gaseous RuCpMe, name: (cyclopentadienyl)(methyl)ruthenium by ωB97M-V//ωB97X-D3(BJ) (remark: not checked against measurements; a ground state's spin is unsure) -> adiabatic electron affinity 0.38 eV, anion vertical detachment energy 0.58 eV
amorphous InGaZnO4 (cooled at 270 K/ps), O atom (bonded to 1 In, 1 Ga and 1 Zn; 3.52 Å from the defect) at an O vacancy holding two H (charge 0; as two H on metals; the missing O was bonded to 2 In, 1 Ga and 1 Zn; nearest metals Ga at 1.8 Å, In at 2.2 Å, In at 2.3 Å, Zn at 2.3 Å and In at 3.6 Å) by HSE06 on r2SCAN geometries (remark: such values missed their lab check; a learned potential made the glass) -> quadrupole coupling C_Q of ¹⁷O -5.70 MHz
a-InZnO (In:Zn = 1:1), O atom (bonded to 1 In and 3 Zn; 2.91 Å from the defect) at an O vacancy holding one H (charge +1; as H on metal; the missing O was bonded to 3 In and 1 Zn; nearest metals Zn at 1.9 Å, In at 2.2 Å, In at 2.6 Å, In at 2.7 Å and Zn at 2.7 Å) by DFT-r2SCAN (remark: not checked against measurements; a learned potential made the glass; without the cell's charged background, about 0.2 eV higher per unit of positive charge; with the core hole its sign may differ) -> initial-state O 1s binding-energy shift (relative to its element's mean in the defect-free film) 0.38 eV, initial-state O 1s binding-energy shift (relative to the same atom without the defect) 0.14 eV
monoclinic gallia, C(O) defect, oxygen site having 3 gallium neighbours, mean distance 1.91 Å, excess of spin-up over spin-down worth 0 μB at charge +2 and 1 μB at charge +1, charge +1 relaxed to a metastable form by DD-r2SCAN (remark: one charge is never the lowest (negative U); such barriers missed their lab check, and real ones can be far lower) -> classical capture barrier from the configuration-coordinate curves (electron capture at charge +2) 0.12 eV, Marcus capture barrier (electron capture at charge +2) 0.08 eV
the fcc Cu(111) / 3 atomic planes of N-terminated rock-salt TiN(111) / hcp Ru(0001) junction, listed from the bottom up, matched at 13:9:12 surface cells, strained by up to 2.5%, each crystal's close-packed rows turned from the last one's by 14° then 30° by LAK + Landauer transport (remark: the same calculation in r2SCAN missed its lab check on sharp joins of pure metals; an idealized interface) -> specific resistance 5.97 fΩ m², mean electron reflection probability (incident from the lower Cu) 86.6 %, mean electron reflection probability (incident from the upper Ru) 91.4 %, Landauer conductance per area 0.1491 ×10¹⁵ S/m²
Al-F bond breaking in AlF₂(H₂O)₃-F (etchant: HF, solvent: water), 3 extra explicit H2O, [etchant] = 1 M, incoming ligand coordinates to the metal first by PBE0-D3(BJ)/SMD//B3LYP-D4 (remark: this method missed its lab check; the change with temperature is unreliable; ωB97M-V's barriers on metals are below measured ones) -> log10 of the Eyring rate per bond in s⁻¹ (80 °C, 1 mol/L of etchant) 7.5
SiO₂ (amorphous, low density), reaction Si-O + HF → Si-F + H-O of one molecule with one Si-O bond, arithmetic mean across 3 typical bonds by rev-vdW-DF2 on r2SCAN+rVV10 geometries (remark: barely checked against measurements; the glass is a bond-switching model; probably about 0.2 eV too low, to judge by coupled cluster on molecules; at some sites the attacked bond doesn't fully break) -> transition-state energy (relative to the free gas and the empty glass) 0.96 eV, activation barrier (from the molecule's lowest state beside the bond) 1.23 eV
scandium trialuminide (Pm3̄m), hydrogen trapped by the aluminum vacancy, 1 Al and 2 Sc around the hydrogen atom by r2SCAN+rVV10 on rescaled r2SCAN geometries (remark: not checked against measurements) -> binding energy of interstitial H to the vacancy (positive if they attract, without zero-point energy) 0.65 eV, binding energy of interstitial H to the vacancy (positive if they attract, with zero-point energy from r2SCAN) 0.67 eV
the reaction MoCp(CO)2(NO)* → MoCp(CO)(NO)* + CO* on Mo(110) precovered with 1.7 (Cp) per nm², 1.75 nm² cell by optB88-vdW//rev-vdW-DF2 (remark: the same calculation in rev-vdW-DF2 missed its lab check on clean surfaces' barriers) -> energy of the transition state relative to the gas-phase reactant -5.69 eV
reaction NiCp(NO)* + H* → Ni(NO)* + CpH* on Al/Ni-terminated NiAl(110) by rev-vdW-DF2 (remark: the saddle is only one stage's, and another may be higher; DFT didn't follow the whole path) -> Ni-C distance in the transition state (breaking bond) 3.58 Å, C-H distance in the transition state (forming bond) 1.11 Å, magnitude of the transition state's imaginary frequency (rigid slab) 37 cm-1, net Bader charge on the adsorbate in the transition state -1.84 e, zero-point correction to the forward barrier 0.04 eV
W at the (10-11)[1-210] symmetric tilt grain boundary in hcp Ru, one solute atom per 0.66 nm² by DFT-r2SCAN (remark: this method missed its lab check) -> segregation energy from a substitutional site in bulk Ru (negative if bound) (most stable site) -0.21 eV
wurtzite gallium mononitride (P6₃mc), Ga(N) defect, μ_tot(q = +4) = 0 μB, μ_tot(q = +3) = 1 μB by DD-r2SCAN (remark: one charge is never the lowest (negative U); such values missed their lab check) -> emission width at 0 K (electron capture at charge +4) 0.40 eV
diamond cubic elemental silicon, V(Si)-Al(Si) complex, charge -2, spin 1/2, about C2h symmetry, nucleus: Si with 4 Si at 2.34 to 2.37 Å, 2.36 Å from the atom with the most spin, mean of 4 alike by DFT-HSE06 -> net spin on the atom (in its Voronoi cell) 0.020 electrons, net p spin on the atom (in its PAW sphere) 0.007 electrons, net d spin on the atom (in its PAW sphere) 0.001 electrons
polar orthorhombic (Pca21) HfO2, (111) film at -3% biaxial strain by DFT-PBEsol (remark: not checked against measurements) -> lattice constant a 5.158 Å, lattice constant b 4.966 Å, lattice constant c 4.996 Å
gas-phase ion-pair formation e⁻ + GeMe3(vinyl) → GeMe3⁺ + C2H3⁻ + e⁻ by ωB97M-V//ωB97X-D3(BJ) (remark: not checked against measurements) -> thermochemical threshold energy at 0 K 9.31 eV
amorphous multicomponent oxide with In, Ga and Zn cations in a mole ratio of 3:1:1, O atom (bonded to 1 In, 2 Ga and 1 Zn; 3.29 Å from the defect) at interstitial H (charge +1; as a hydroxyl; nearest metals In at 2.5 Å, Ga at 2.6 Å, In at 2.7 Å, In at 2.7 Å and In at 2.8 Å) by HSE06 on r2SCAN geometries (remark: such values missed their lab check; a learned potential made the glass; the sign means little, as η is near 1) -> quadrupole coupling C_Q of ¹⁷O 1.67 MHz
isolated neutral Sr–Bi atom pair, energetically most favorable electronic state identified by scalar-relativistic r2SCAN -> energy of the next electron configuration found above the lowest (2.8 Å apart) 0.53 eV
4H-carborundum (P6₃mc), V(Si)-V(C) complex, C k site and Si k site, total magnetization 1 μB at defect charge -1 and 0 μB at -2, relaxed to a metastable local minimum at charge -2 by DFT-HSE06 (remark: such energies were too low in their lab check) -> vertical emission energy if radiative (electron capture at charge -1) 0.43 eV, vertical photoionization energy (electron release from charge -2) 1.12 eV, vertical emission energy if radiative (hole capture at charge -2) 2.02 eV, vertical photoionization energy (hole release from charge -1) 2.71 eV
isolated ZnO(101̄0) slab of 6 cation planes built from the P6_3mc wurtzite phase, 3 adsorbed HF per face in a 2×1 cell (34 Å²) by r2SCAN+rVV10 (remark: not checked against measurements) -> mean bond length of O bound to 4 cations (at the surface) 1.99 Å, mean Bader charge of O bound to 4 cations (at the surface) -1.26 e, mean bond length of OH bound to 3 cations (at the surface) 1.99 Å, mean Bader charge of OH bound to 3 cations (at the surface) -0.60 e, mean bond length of H2O bound to 1 cation (at the surface) 2.02 Å, mean Bader charge of H2O bound to 1 cation (at the surface) 0.06 e
isolated nitrogen adatom on an unsupported 2H-WS₂ monolayer by r2SCAN+rVV10 (remark: the same atoms are lower as another defect; not checked against measurements) -> binding energy of the free neutral atom to the sheet (positive if bound) 0.92 eV
splitting of chemisorbed CH₃C(CH₃)N into adsorbed CH₃C(CH₂)N and a hydrogen adatom on Al-terminated Al₃Ta(110) by rev-vdW-DF2 (remark: this method missed its lab check) -> activation barrier from the adsorbed reactant 1.06 eV
removal of one fluorine atom from an isolated CF₃OH molecule to leave CF₂OH, parent molecule: trifluoromethanol by ωB97M-V//ωB97X-D3(BJ) (remark: not checked against measurements) -> bond dissociation energy at 0 K 5.50 eV
a shorted capacitor of wurtzite Al0.67Sc0.33N (0001) between Pt(111) electrodes, 8 cation planes thick, ordered alloy with zigzag chains of the rarer cation, fcc Pt strained to fit the film, abrupt single-domain model, with 1/3 H added for each outermost cation at its top interface, polarized away from the top interface by LDA on r2SCAN+rVV10 geometries (remark: not checked against measurements; includes any change in the interface's reconstruction) -> energy change from the stoichiometric interface (relative to H2 at 0 K, uncorrected) -0.71 eV per H added
rutile tin(IV) oxide, Al(Sn) defect, charge state -1, free-carrier scattering neglected, defect concentration 1 × 10²⁰ cm⁻³, directionally averaged by PBEsol (partly with r2SCAN force constants) + T-matrix and Boltzmann transport (remark: the same calculation in r2SCAN missed its lab check on dopants that give free carriers; the defect's scattering is probably a little low) -> lattice thermal conductivity at 300 K (with only the defect's force-constant change) 33.3 W/(m K)